According to one-shot HSE06 on r²SCAN+rVV10 orbitals and geometries, a freestanding (101)-oriented rutile TiO2 (P42/mnm) film 5 cation layers thick (uncovered surfaces) (remark: not checked against measurements; these methods wrongly put other TiO2 phases below rutile) has a relative energy with respect to the bulk rutile phase (P42/mnm) of 361.9 meV per cation.